Calculated properties

YbSi (Cmcm)
functional: PBE
longest Yb–X distance (X = first-shell neighbor): 3.877 Å